Simulation summary

| Crystal | Symmetry | Functional | ΔEf per N atom (RPA) [eV] |
|---|---|---|---|
| Sr2CrN3 | P-1 | derived from the RPA on formation and cohesion (on PBEsol's orbitals) | -1.90 |
| orthorhombic VZn2N3 | Cmc21 | derived from the RPA on formation and cohesion (on PBEsol's orbitals) | -0.77 |